With MACE-MPA-0 (machine-learned potential), we obtain for Ni3ScMg2 (P4/mmm, tetragonal) a polycrystalline shear modulus in the Voigt-Reuss-Hill approximation of 41.11 GPa, a Hill-averaged Young's modulus of 106.9 GPa, a second-order elastic constant C11 of 126.5 GPa, a second-order elastic constant C12 of 78.37 GPa, a second-order elastic constant C13 of 68.11 GPa and a second-order elastic constant C33 of 120.0 GPa.